Simulation summary

wurtzite CdS, $\mathrm{Bi_{Cd}}$, chemical potentials referenced to the elemental phases by HSE06 (remark: not checked against measurements) → formation energy with Fermi level in mid gap 1.44 eV, most stable charge with Fermi level in mid gap 1 e, formation energy with Fermi level at valence band top (charge +1) 0.33 eV